Computed values

With GGA-PBEsol, we obtain for LaPtSb [I41md, No. 109] a density of states within about 0.2 eV of the Fermi energy of 0.565 states/eV per atom, a Voigt–Reuss–Hill shear modulus of 22.82 GPa, an E_VRH of 63.76 GPa, an elastic tensor component C11 of 134.0 GPa, an elastic tensor component C12 of 76.18 GPa and an elastic tensor component C13 of 85.24 GPa.